{"formula": "bilayer of WSiGeN4 (N-Si-N-W-N-Ge-N from the bottom) on MoSi2N4 with its upper layer shifted 5/12 of the cell's long diagonal from AbBcBbA AbBcBbA stacking", "case": "sites lettered from the bottom, anions in capitals, strained to a common lattice, AbBcBbA BcCaCcB is at 1/3", "xc": "r2SCAN+rVV10", "remark": "not checked against measurements", "energy relative to AbBcBbA BcCaCcB stacking [meV per unit cell]": 7.39, "interlayer gap Δz between the interfacial atomic planes [angstrom]": 3.040, "change in electrostatic potential from the bottom vacuum to the top vacuum [mV]": -461.0}
{"formula": "a bilayer of WSiGeN4 (N-Ge-N-W-N-Si-N from the bottom) on WSi2N4 midway between AbBcBbA BcCaCcB and AbBcBbA CaAbAaC stacking", "case": "sites lettered from the bottom, anions in capitals, strained to a common lattice", "xc": "optB86b-vdW", "remark": "not checked against measurements", "energy relative to AbBcBbA BcCaCcB stacking [meV per unit cell]": 14.81, "interlayer gap Δz between the interfacial atomic planes [angstrom]": 3.022, "change in electrostatic potential from the bottom vacuum to the top vacuum [mV]": 547.4}